Computed values

According to HSE06 hybrid DFT, a neutral rhodium-on-platinum antisite in tetragonal MoRhPt (I4mm, tetragonal) (27-atom cell, from the pure elements) (remark: doubtful: it includes the strain energy of another functional's geometry) has a defect formation energy of 0.20 eV.